{"compound": "Si dangling bond (backed by three O) with added O near the interface of SiO2 on the polar faces of 4H-SiC", "system": "a-SiO2, 4.6 Å from interface 1 with the Si-terminated (0001) face of 4H-SiC", "method": "TASK", "remark": "one site in one model; shallow levels aren't counted; a lower structure may be missing; the passivant also bonds to other atoms", "favoured charge state with the Fermi energy at the 4H-SiC VBM [e]": 0.00, "stable charge state at the CBM of 4H-SiC [e]": -1}